Formula	Symmetry	System	Method	Remark	Result
Rb3SbF6	R3	-	PET-MAD-S 1.6 (machine-learned potential)	-	bulk modulus 26 GPa
NaCdPSe4	I-4	-	r²SCAN	-	hole mass (harmonic mean over directions) 1.354 m_e
HfIrCu	Cmcm	-2.25% biaxial strain parallel to (010)	HSE	-	density of states within about 0.2 eV of the Fermi level 0.424 states/eV per atom; energy relative to the unstrained cell 14.37 meV/atom; mean in-plane stress, positive in tension -6.495 GPa
YZrInAl	P4mm	-	GGA-PBEsol	doubtful: the cell is unstable against strain in DFT	elastic constant C11 59.52 GPa; elastic constant C12 117.6 GPa; elastic constant C13 67.63 GPa; elastic constant C33 105.8 GPa; elastic constant C44 49.53 GPa
Ge2As2Te5	P-3m1	-	DFT-LDA	-	lowest optical phonon at the zone centre (negative if imaginary) -35.29 cm⁻¹
ZnN2	P6/mmm	-	RPA@r²SCAN	doubtful: it includes the strain energy of another functional's geometry	formation energy 0.34 eV per atom
BaSr3Mg2P4	Cm	-	evGW@r²SCAN	-	theoretical smallest direct gap 2.238 eV
IrIn6	P4/mmm	pressurized to 4 GPa	r²SCAN	-	volume 22.7 Å³ per atom
CuPt-ordered Ga0.5Al0.5As	-	under biaxial strain of +1.5% in the (0001) plane, other dimensions fixed	GW (G0W0 from HSE06)	-	theoretical smallest direct gap 1.784 eV
AuLaO2	P6_3/mmc	-	HSE	-	theoretical smallest direct gap 1.871 eV
VRh	P2/m	+1% biaxial strain parallel to (001)	PET-OMat-S (machine-learned potential)	-	energy relative to the unstrained cell 3.202 meV/atom; mean in-plane stress, positive in tension 3.669 GPa
MnGa2S4	I-4	under biaxial strain of +3% in the (001) plane, other dimensions fixed	SevenNet-0 (machine-learned potential)	-	lowest optical phonon at the zone centre (negative if imaginary) 93.20 cm⁻¹